When a two-dimensional crystal of LaHBr2 (P63/mmc) (3 ML) is calculated with rev-vdW-DF2, the ionization energy is 7.19 eV.
When the Al2InNAs2(11-20) surface (P3m1) (5.8-Å-thick slab) is calculated with N12-SX, the ionization energy is 5.47 eV.
When the HgSr2AsSb(100) surface (Cmc21) (6.9-Å-thick slab) is calculated with GGA-PBEsol, the ionization energy is 3.98 eV.
We ran AM05 on the ZrTl2F6(10-10) surface (P-3m1) (15.8-Å-thick slab) and found that its ionization energy is 7.21 eV.
When a (100) slab of rubidium silver bismuth chloride (Rb2AgBiCl6) (I4/m) (14.6-Å-thick slab) is calculated with HISS, the ionization energy is 7.11 eV.
We ran HSE on the (11-20) surface of BeZn2Te3 (P3m1) (4.2 Å film) and found that its ionization energy is 6.04 eV.
When the NaSO2Br(010) surface (P21/m) (5.5-Å-thick slab) is calculated with HSE, the ionization energy is 7.08 eV.
We ran r²SCAN on the HgCu2GeS2Se2(110) surface (Fmm2) (5.6-Å-thick slab) and found that its ionization energy is 5.81 eV.
We ran r2SCAN+D3(BJ)+SOC on the (11-20) surface of Hf2TiSiC4 (P3m1) (8.5 Å film) and found that its ionization energy is 3.68 eV.
We ran rVV10 on a two-dimensional crystal of CoI3 (R-3) (2 ML) and found that its ionization energy is 5.56 eV.
When the Cu2BaSe2(11-20) surface (P-3m1) (10.4-Å-thick slab) is calculated with HSE, the ionization energy is 3.97 eV.
When the SnPb4S5(110) surface (I4/m) (13.1-Å-thick slab) is calculated with r²SCAN, the ionization energy is 4.53 eV.
We ran rev-vdW-DF2 on a two-dimensional crystal of PbFCl-type PbFI (2 ML) and found that its ionization energy is 6.56 eV.
We ran GGA-PBEsol on the BiCaO3(010) surface (P21/c) (9.0-Å-thick slab) and found that its ionization energy is 5.55 eV.
We ran HSE on the TlSbTeO6(11-20) surface (P312) (5.3-Å-thick slab) and found that its ionization energy is 7.56 eV.
We ran HISS+SOC on the AuMgP(11-20) surface (P3m1) (4.1-Å-thick slab) (remark: doubtful: this k-mesh is coarse for a metal) and found that its ionization energy is 5.67 eV.
We ran GGA-PBEsol on the ordered Ga0.6Al0.4Sb(100) surface (C2) (14.5-Å-thick slab) and found that its ionization energy is 4.81 eV.
We ran mBEEF on the (11-20) surface of YTlGeBr6 (P312) (14.4 Å film) and found that its ionization energy is 7.03 eV.
We ran GGA-PBEsol on the SnRaF6(11-20) surface (R-3) (7.6-Å-thick slab) and found that its ionization energy is 9.24 eV.
When the SnCdNaKS4(100) surface (I-4) (17.4-Å-thick slab) is calculated with HSE, the ionization energy is 6.68 eV.
When the BiCdKCl6(11-20) surface (P312) (3.5-Å-thick slab) is calculated with r²SCAN, the ionization energy is 7.29 eV.
We ran r²SCAN on the CdPb2S3(001) surface (Immm) (6.1-Å-thick slab) and found that its ionization energy is 4.36 eV.
We ran GGA-PBEsol on the (001) surface of Bi2Te2Se (P21/m) (11.9 Å film) and found that its ionization energy is 4.14 eV.
We ran r²SCAN on the CrLiRb2I6(10-10) surface (P-3m1) (20.5-Å-thick slab) and found that its ionization energy is 5.47 eV.
We ran rMGGAC on a two-dimensional crystal of tungsten ditelluride (WTe2) and found that its ionization energy is 4.91 eV.
We ran r²SCAN on the (110) surface of Rb3TaSe2Po2 (Fmm2) (12.7 Å film) and found that its ionization energy is 4.97 eV.
We ran GGA-PBEsol on the (110) surface of Mg2GeSiN4 (Pmn21) (8.4 Å film) and found that its ionization energy is 4.59 eV.
We ran HSEsol on the RhAsS(110) surface (P213) (8.1-Å-thick slab) and found that its ionization energy is 4.74 eV.
When the MnLaSbO6(11-20) surface (P312) (5.1-Å-thick slab) is calculated with TASK, the ionization energy is 6.42 eV.
When the TlAuS2(100) surface (P4/mbm) (14.8-Å-thick slab) is calculated with GGA-PBEsol, the ionization energy is 5.13 eV.
When the (100) surface of K2Sn3Te5 (C2/m) (13.6 Å film) is calculated with DFT-LDA, the ionization energy is 3.81 eV.
When the AlGeP(11-20) surface (P3m1) (7.8-Å-thick slab) is calculated with HSEsol, the ionization energy is 5.46 eV.